NaAmMo2O8 (I-4) was studied in DFT (r2SCAN), where its shortest Mo–O distance equals 1.78 angstrom, its shortest Am–O distance equals 2.43 angstrom and its shortest Na–O distance equals 2.48 angstrom. Within DFT (r2SCAN), intermetallic MgZrZn10 (Pmmm, no. 47) is found to have a closest Zn–Zn contact distance of 2.45 angstrom, a shortest Mg–Zn distance of 2.92 angstrom and a shortest Zr–Zn distance of 2.96 angstrom. Within r2SCAN+rVV10, Rb3IBrF (C2/m, no. 12) is found to have a shortest Rb–F distance of 2.67 angstrom, a shortest Rb–Br distance of 3.48 angstrom and a shortest Rb–I distance of 3.65 angstrom. intermetallic Zr6RhAu (Pm-3, no. 200) was studied in DFT (r2SCAN), where its closest Zr–Zr contact distance equals 2.70 angstrom, its shortest Zr–Rh distance equals 3.05 angstrom and its shortest Zr–Au distance equals 3.06 angstrom. thallium silver neptunium bromide (TlAgNpBr6) (P-31c, no. 163) was studied in r2SCAN+rVV10, where its shortest Np–Br distance equals 2.77 angstrom, its shortest Ag–Br distance equals 2.86 angstrom and its shortest Tl–Br distance equals 3.22 angstrom. ordered Cs0.5K0.5VCl4 (R-3, no. 148) was studied in r2SCAN+U+rVV10, where its shortest V–Cl distance equals 2.23 angstrom, its shortest K–Cl distance equals 3.12 angstrom and its shortest Cs–Cl distance equals 3.58 angstrom. Ba2Ag2Au (C2/m) was studied in DFT (r2SCAN), where its closest Ag–Ag contact distance equals 2.75 angstrom, its shortest Ag–Au distance equals 2.81 angstrom, its shortest Ba–Au distance equals 3.39 angstrom and its shortest Ba–Ag distance equals 3.42 angstrom. potassium nickel rhodium sulfide (KNiRhS3) (P2_1/m, no. 11) was studied in DFT (r2SCAN), where its shortest Ni–S distance equals 2.18 angstrom, its shortest Rh–S distance equals 2.37 angstrom and its shortest K–S distance equals 3.18 angstrom.